DFT results

Q: What does r2SCAN give for Au_Si in tetragonal SiS₂ (1 in every 8 substituted)?
A: The length of lattice vector a is 5.757 Å, the length of lattice vector c is 8.271 Å, the average distance from the dopant site to its 4 nearest neighbors is 2.352 Å and the change in cell volume per atom is 2.511 %.

Task: estimate the PBEsol result for Ge_P in CsVP₂S₇ (space group C2) (1 in every 6 substituted).
Answer: calculated highest occupied to lowest unoccupied eigenvalue gap 0.000 eV

Task: estimate the PBEsol result for Pd substituting for Au (10-fold site) in Au2CuSn (space group R3m) (1 in 16).
Answer: energy of substitution -0.49 eV

Q: What does PBEsol give for Sr₂Ag₂ZrSe₄S (space group Cm)?
A: The ΔE_mix vs. C2/m Sr₂Ag₂ZrS₅ and C2/m Sr₂Ag₂ZrSe₅ is 3.499 meV per atom.

Task: estimate the PBEsol+DMFT result for Mn₃CoSe₄ (space group P4̄3m) (remark: not the ground state).
Answer: calculated bandgap energy 0.00 eV

Task: estimate the r2SCAN result for BaSr2Zn3O6 (space group C2).
Answer: Voigt–Reuss–Hill shear modulus 33.15 GPa, VRH-averaged elastic modulus E 89.25 GPa, ΔE_mix vs. P3121 BaZnO₂ and P3121 SrZnO₂ 1.477 meV per atom, Poisson's ratio (Hill) 0.346, polycrystalline longitudinal sound velocity 5.141 km/s and transverse sound velocity vt of the polycrystalline aggregate 2.494 km/s

Q: What does r2SCAN give for Co substituting for Ni (site 1 of 5) in MoMnNi14 (space group P4/mmm) (1 in 28)?
A: The energy of substitution is -0.15 eV.

Task: estimate the r2SCAN result for Ni_Mn (site 1 of 2) in Ti₃Mn₂ (space group P4/mmm) (1 in every 16 substituted) (remark: doubtful).
Answer: largest on-site spin moment 2.128 μB